Calculated properties

Compound, Case, Functional, Remark, Alloy formation energy referenced to the corresponding MoS2 and WS2 sheets [meV/atom]
Mo3WS8, two-dimensional structure, LDA, doubtful: the cell and its end members may not have kept one structure, -1.432